Crystal & System & Method & Remark & Distance from F to the nearest host atom [Å] & Coordination number of F \\
\hline
one fluorine atom introduced into the amorphous Ti35Si22N43 structure & mean over cells, at the most stable site & DFT-r2SCAN & a learned potential made the glass & 2.01 & 2 \\